PBEsol predicts that Pb2SeTe [No. 74] has a heat of formation of -0.4 eV atom⁻¹.
r2SCAN gives PdCu8 [No. 139] (under uniaxial strain of +2.4% in the [001] direction, other dimensions fixed) (remark: doubtful: the k-mesh, or the interpolation on it, may be too coarse) a near-Fermi-level density of states (DOS, window half-width ≈ 0.2 eV) of 0.277 states/eV per atom.
PET-OMAD-S (machine-learned potential) gives Zn4S2SeTe [No. 40] a heat of formation of -0.6 eV atom⁻¹.
r2SCAN predicts that Cs2SnCl5Br [No. 107] has an elastic constant C33 of 17.73 GPa, an elastic constant C44 of 8.18 GPa, a polycrystalline Poisson's ratio ν (Hill average) of 0.266, an aggregate compressional wave velocity VP of 2.392 km/s, a transverse elastic wave velocity in the polycrystal of 1.352 km/s and a Debye temperature from elastic constants of 139.9 K.
MS0 gives MgSc2HfO6 [No. 146] a heat of formation of -3.6 eV atom⁻¹.
SevenNet-0 (machine-learned potential) gives TiCo2IrSi5 [No. 156] ((0001)-plane biaxial strain: -0.5%) an atomic volume of 14 Å³ per atom.
HSE06 gives VNiSi [No. 62] a heat of formation of -0.6 eV atom⁻¹.
r²SCAN+rVV10 gives tin diselenide [No. 140] a unit cell dimension a of 6.380 angstrom, a c-axis lattice parameter of 7.504 angstrom, a mass per unit volume of 6.016 g/cm³, an average nearest-neighbor distance of 2.627 angstrom and a d_min(Sn–any atom) of 3.122 angstrom. When SnSe2 (trigonal, P-3m1) is measured, the density is 6.01 g/cm³.
HSE06 predicts that Ge2Sn2Se3Te [Amm2] (remark: doubtful: it includes the strain energy of another functional's geometry) has a heat of formation of -0.2 eV atom⁻¹.
rev-vdW-DF2 predicts that WVS4 [No. 160] has a near-Fermi-level density of states (DOS, window half-width ≈ 0.2 eV) of 0.355 states/eV per atom, a DOS spin polarization near EF of -36.71 % and a maximum spin magnetic moment on a single atom of 0.650 μB.
SevenNet-0 (machine-learned potential) predicts that La2Ir4GaGe3 [No. 115] has a GH of 20.98 GPa, an aggregate Young's modulus Y (VRH) of 59.74 GPa, an elastic constant C11 of 153.6 GPa, an elastic constant C12 of 108.1 GPa, an elastic constant C13 of 124.0 GPa and an elastic constant C33 of 167.8 GPa.
LDA predicts that K3Cl2Br [No. 164] has a hole effective mass (harmonic mean over directions) of 1.670 m₀.
r2SCAN gives BaSrPb4O6 [No. 38] a heat of formation of -1.8 eV atom⁻¹.
rVV10 gives C8H18N2Te4 [No. 12] a me* of 0.88 m₀.
GW (G0W0 from r²SCAN) predicts that KFeAlH6 [No. 149] has a calculated band gap of 2.7 eV.
PBEsol gives BaNa2GeSSe3 [Cmc21] a hole effective mass (harmonic mean over directions) of 0.969 m₀ and an energy relative to the ordered Cm structure of -2.377 meV atom⁻¹.